* MgZn4Ga2 (space group P-1): r²SCAN elastic constant (C44) 37.0 GPa, elastic constant (C55) 14.3 GPa, elastic constant (C66) 11.4 GPa, elastic constant (C14) -5.1 GPa, elastic constant (C15) 3.7 GPa, elastic constant (C16) 3.0 GPa
* WMoNiB2 (space group Imm2): r²SCAN states at the Fermi level 0.32 per eV per atom
* MgRh2Bi (space group P4/mmm): r²SCAN states at the Fermi level 0.32 per eV per atom
* YNi3P2 (space group C2/m): r²SCAN permittivity at 633 nm (ε1) 0.86, permittivity at 633 nm (ε2) 16
* PuH2Cl (space group R-3m): r2SCAN+rVV10 distance to the next valence band of its spin 0.21 eV
* Nb2Pd9Sb (space group P4/mmm): r²SCAN absorption of a small sphere in water (400 to 700 nm) 9.8 μm²/μm³, absorption of a small sphere in water (700 to 1350 nm) 3.1 μm²/μm³
* Mn3OF5 (space group C2/m): r2SCAN+U magnetic moment 0.44 μB per atom
* Zr6RuSn2 (space group P-62m): r²SCAN formation energy -0.51 eV per atom
* CoPtSi4 (space group P4/mmm): r²SCAN interband ε2 (3 eV) 10, interband ε2 (5 eV) 12
* C6H18N8O6S2 (space group P-1): r2SCAN+rVV10 energy above hull 60 meV/atom, cohesive energy 4.29 eV/atom, density 1.70 g/cm³
* BaZn4Sn3 (space group P4/mmm): r²SCAN states at the Fermi level per eV per atom of its element (Ba 5d) 0.25, states at the Fermi level per eV per atom of its element (Zn 3d) 0.010, states at the Fermi level per eV per atom of its element (Sn 5s) 0.031, states at the Fermi level per eV per atom of its element (Sn 5p) 0.46
* TiRhZn2 (space group Pmmn): r²SCAN reflectance (450 nm) 52 %, reflectance (550 nm) 53 %, reflectance (633 nm) 56 %, reflectance (650 nm) 58 %
* Ca2RhB (space group R3m): r2SCAN+rVV10 wavelength (dip in reflectance) 660 nm, reflectance (dip in reflectance) 50 %
* Fe2NbIn (space group P4/mmm): r²SCAN field gradient Vzz (In) 11.7 ×10²¹ V/m², field gradient's asymmetry (In) 0.00, quadrupole coupling size (In) 219 MHz, highest NQR line (In) 36.5 MHz
* CdIrF6 (space group R-3): r²SCAN electron density of states mass 13 m_e, effective density of conduction states at 300 K 1.2e+21 per cm³, distance to the next conduction band of its spin 2.38 eV, distance to the conduction bottom of the other spin 2.18 eV, hole mass 9.6 m_e, hole density of states mass 16 m_e
* GdPuCl6 (space group C2): HSE06 theoretical least direct gap 3.61 eV
* KLi2CrH6 (space group Pnnm): r²SCAN volume 10.6 Å³ per atom
* BaSrCdAsP (space group Cmc21): r2SCAN+rVV10 bulk over shear modulus 1.62, longitudinal sound speed 4.05 km/s, transverse sound speed 2.36 km/s, mean sound speed 2.61 km/s, Debye temperature 253 K, minimum lattice thermal conductivity 0.51 W/(m K)
* Ni5Al2Ge (space group I4/mmm): r²SCAN interband ε2 (0.5 eV) 56, interband ε2 (0.75 eV) 58, interband ε2 (1 eV) 60, interband ε2 (1.25 eV) 35, interband ε2 (1.5 eV) 23, interband ε2 (2 eV) 17
* MgAu14Zn (space group P4/mmm): r²SCAN nearest neighbours (Au–Au) 2.86 Å, nearest neighbours (Au–Zn) 2.86 Å, nearest neighbours (Mg–Au) 2.87 Å
* Mg3Sn2O7 (space group Cmc21): r2SCAN shifted to the HSE06 gap onset of direct absorption at 1 per μm 4.33 eV, theoretical onset above band gap 0.09 eV, onset of direct absorption at 10 per μm 5.13 eV, direct absorption at 589 nm 0.00 per μm, efficiency of an ideal solar cell 0.5 μm thick by direct absorption 0.0 %
* HfZr5Zn6 (space group Cmmm): r²SCAN interband ε2 (0.5 eV) 54, interband ε2 (0.75 eV) 41, interband ε2 (1 eV) 29, interband ε2 (1.25 eV) 24, interband ε2 (1.5 eV) 23, interband ε2 (2 eV) 29
* Ca2SnN2 (space group Cmce): r²SCAN mean Bader charge (Ca) 1.46 e, mean Bader charge (Sn) 0.63 e, mean Bader charge (N) -1.77 e
* Sr2Pd3PtGe4 (space group P-4m2): r²SCAN interband ε2 (3 eV) 4.6, interband ε2 (5 eV) 6.8
* Pd8AuGe2 (space group Immm): r²SCAN nearest neighbours (Pd–Ge) 2.55 Å, nearest neighbours (Pd–Pd) 2.71 Å, nearest neighbours (Pd–Au) 2.72 Å
* MgHg2Se2S (space group Cmc21): GW (G₀W₀@r2SCAN) theoretical band gap 1.47 eV
* Li3Y2NpSe6 (space group C2/m): r²SCAN effective density of valence states at 300 K 8.5e+19 per cm³, distance to the next valence band of its spin 0.00 eV, distance to the valence top of the other spin 1.09 eV
* Ca2Cu3O4Br2 (space group I4/mmm): r2SCAN+U quadrupole coupling size (O) 4.22 MHz, highest NQR line (O) 1.13 MHz, field gradient Vzz (Br) 0.99 ×10²¹ V/m², field gradient's asymmetry (Br) 0.00, quadrupole coupling size (Br) 7.38 MHz, highest NQR line (Br) 3.69 MHz
* ZrCoZn4 (space group Pmma): r²SCAN log moment slope with log volume 6.10, hydrostatic bulk modulus 116 GPa
* HfV2Mo (space group Immm): r²SCAN mean Bader charge (Hf) 0.87 e, mean Bader charge (V) 0.21 e, mean Bader charge (Mo) -1.29 e
* YNi (space group Cmcm): r²SCAN mean Bader charge (Y) 1.50 e, mean Bader charge (Ni) -1.50 e
* C10H12FeN6O2PdS4 (space group P-1): r2SCAN+rVV10 largest spin moment within a sphere 3.58 μB